Calculated properties

When interstitial O near SiO2-covered polar faces of Al0.25Ga0.75N (0.3 Å into the amorphous SiO2 from interface 2, the N face, (000-1), of Al0.25Ga0.75N against SiO2, bonded to 1 Ga + 1 O + 1 Si at charge +2, bonded to 1 Ga + 1 Si at charge -2) is calculated with HISS (remark: one site in one model; the defect moves or rebonds away from this site; the same calculation in HSE06 missed its lab check), the ε(+2/+1) − E_VBM, Al0.25Ga0.75N is 0.05 eV and the ε(+1/0) − E_VBM, Al0.25Ga0.75N is 0.27 eV.
When an N vacancy with added 2 H near the interface of Si3N4 on the polar faces of Al0.25Ga0.75N (1.2 Å into the amorphous Si3N4 from interface 1, the metal face, (0001), of Al0.25Ga0.75N against Si3N4) is calculated with TASK (remark: one site in one model; a metastable level in HSE06; the same calculation in HSE06 missed its lab check), the ε(0/-1) − E_VBM, Al0.25Ga0.75N is 2.54 eV.
When Al2O3/Al0.25Ga0.75N(0001) with Mg_Ga near the interface (3.5 Å from the Al2O3/Ga-face Al0.25Ga0.75N(0001) interface (interface 1), on the Al0.25Ga0.75N side) is calculated with hybrid DFT (HSE06) (remark: one site in one model; involves a charge at which the stack's own anions bond to each other; this method missed its lab check), the ε(+1/0) − E_VBM, Al0.25Ga0.75N is 0.25 eV.